Simulation summary

With PBE+D3(BJ), we obtain for Ge₂SiN₄ (Pm) an electron effective mass of 0.35 m₀.
With DFT-PBEsol, we obtain for ZrHf₃CN₃ (Pmm2) (-1% biaxial strain in the (001) plane) an average DOS within approximately ±0.2 eV of the Fermi level of 0.280 states/eV per atom, an energy relative to the unstrained structure of 4.353 meV per atom and an average of the two in-plane principal stresses (tension taken as positive) of -5.998 GPa.
Calculations on Ba2TaSnO6 (P4/mmm) with LAK yield a volume of 15.0 Å3/atom.
With Tersoff (force field), we obtain for Ge₃Si (Cm) (+1.5% biaxial strain in the (001) plane) a volume of 22.4 Å3/atom.